| crystal | system | theory | result |
|---|---|---|---|
| transition state of the gas-phase protolysis Pt(CH3)2(cod) + HBr → Pt(CH3)(cod)Br + CH4 | singlet path; cod: 1,5-cyclooctadiene | ωB97X-D3(BJ) | forming H–C bond length 1.42 Å; Mayer bond index for the forming H-C bond 0.37 |
| the reactant complex of the gas-phase protolysis Al(C2H5)2(OH) + H2O → Al(C2H5)(OH)2 + C2H6 | singlet | ωB97X-D3(BJ) | r(H–C) for the bond made in the reaction 2.94 Å; Mayer bond index of the H-C bond that the reaction creates 0.00 |
| gas-phase TS for protolytic formation of Ta(CH₃)Cl₂F₂ from Ta(CH₃)₂Cl₂F and HF with release of CH₄ | singlet path | ωB97X-D3(BJ) | forming H–C bond length 1.47 Å; Mayer bond index for the forming H-C bond 0.31 |
| reactant adduct in the vapor-phase protolysis step AlH(CH₃)Cl + HCl → AlHCl₂ + CH₄ | singlet | ωB97X-D3(BJ) | r(H–C) for the bond made in the reaction 3.96 Å; Mayer bond index of the H-C bond that the reaction creates 0.00 |
| the transition state of the gas-phase protolysis Ni(CH2CHCH2)Cp + CH3CH(CH3)OH → Ni(CH3CH(CH3)O)Cp + CH3CHCH2 | triplet path | ωB97X-D3(BJ) | forming H–C bond length 1.41 Å; Mayer bond index for the forming H-C bond 0.52 |
| transition state of the gas-phase protolysis PtH(CH3)(cod) + H2 → PtH2(cod) + CH4 | singlet path, step 1 of 2; cod: 1,5-cyclooctadiene | ωB97X-D3(BJ) | r(H–C) for the bond made in the reaction 2.72 Å; Mayer bond index of the H-C bond that the reaction creates 0.00 |
| the transition state of the gas-phase protolysis BH2CH3 + H2 → BH3 + CH4 | singlet path | ωB97X-D3(BJ) | forming H–C bond length 1.44 Å; Mayer bond index for the forming H-C bond 0.32 |
| transition state of the gas-phase reaction Ru(dmpd)2 + C6H5OH → Ru(OC6H5)(dmpd) + Hdmpd | singlet path; second reactant: a molecular model of a phenolic hydroxyl; surface modeled: an oxidised carbon mask, or a resist; Hdmpd: 2,4-dimethyl-1,3-pentadiene, dmpd: 2,4-dimethylpentadienyl | ωB97X-D3(BJ) | forming H–C bond length 1.37 Å; Mayer bond index for the forming H-C bond 0.55 |
| transition state of the gas-phase protolysis Ni(CH2CHCH2)Cp + CH3C(O)OH → Ni(CH3C(O)O)Cp + CH3CHCH2 | triplet path | ωB97X-D3(BJ) | forming H–C bond length 1.49 Å; Mayer bond index for the forming H-C bond 0.43 |
| gas-phase TS for protolytic formation of CoI(CO)₃ from Co(CH₂CHCH₂)(CO)₃ and HI with release of CH₃CHCH₂ | singlet path | ωB97X-D3(BJ) | forming H–C bond length 1.39 Å; Mayer bond index for the forming H-C bond 0.36 |
| gas-phase TS for protolytic formation of Ni(CH₂CHCH₂)(PH₂) from Ni(CH₂CHCH₂)₂ and PH₃ with release of CH₃CHCH₂ | singlet path | ωB97X-D3(BJ) | forming H–C bond length 1.53 Å; Mayer bond index for the forming H-C bond 0.32 |
| the transition state of the gas-phase protolysis Co(EtCp)2 + CH3OH → Co(CH3O)(EtCp) + EtCpH | doublet path; EtCpH: 1-ethylcyclopentadiene | ωB97X-D3(BJ) | forming H–C bond length 1.29 Å; Mayer bond index for the forming H-C bond 0.57 |
| transition state of the gas-phase protolysis Pt(MeCp)(CH3)3 + HBr → Pt(MeCp)(CH3)2Br + CH4 | singlet path, step 1 of 2 | ωB97X-D3(BJ) | r(H–C) for the bond made in the reaction 1.35 Å; Mayer bond index of the H-C bond that the reaction creates 0.44 |